Calculated properties

Task: estimate the DD-RSH-CAM with spin-orbit coupling result for KTl₃Cl₄ (space group Pm-3m).
Answer: calculated minimum direct energy gap less the fundamental gap with the dielectric-dependent range-separated hybrid DD-RSH-CAM 0.00 eV

Task: estimate the DD-RSH-CAM with spin-orbit coupling result for α-SnSe (space group Pnma).
Answer: calculated minimum direct energy gap less the fundamental gap with the dielectric-dependent range-separated hybrid DD-RSH-CAM 0.05 eV

Task: estimate the DD-RSH-CAM result for antifluorite Ca₂Si.
Answer: calculated minimum direct energy gap less the fundamental gap with the dielectric-dependent range-separated hybrid DD-RSH-CAM 0.04 eV

Task: estimate the DD-RSH-CAM result for wurtzite MgS (space group P63mc).
Answer: calculated minimum direct energy gap less the fundamental gap with the dielectric-dependent range-separated hybrid DD-RSH-CAM 0.00 eV

Task: estimate the DD-RSH-CAM with spin-orbit coupling result for Ca₂(CN₂)I₂ (space group C2/m).
Answer: calculated minimum direct energy gap less the fundamental gap with the dielectric-dependent range-separated hybrid DD-RSH-CAM 0.00 eV

Q: What does DD-RSH-CAM with spin-orbit coupling give for BaSiF₆ (space group R-3m)?
A: The calculated minimum direct energy gap less the fundamental gap with the dielectric-dependent range-separated hybrid DD-RSH-CAM is 0.00 eV.

Q: What does DD-RSH-CAM with spin-orbit coupling give for Ge₂SeS (space group P2₁/m)?
A: The calculated minimum direct energy gap less the fundamental gap with the dielectric-dependent range-separated hybrid DD-RSH-CAM is 0.04 eV.

Q: What does DD-RSH-CAM with spin-orbit coupling give for Rb2Be3(CN2)4 (space group C2)?
A: The calculated minimum direct energy gap less the fundamental gap with the dielectric-dependent range-separated hybrid DD-RSH-CAM is 0.32 eV.